We ran PBE on 6H-SiC (P6<sub>3</sub>mc, #186) (started as P63mc (form 1)) (remark: doubtful: it includes the strain energy of another functional's geometry) and found that its total energy with respect to the P3m1 structure is -0.39 meV/atom.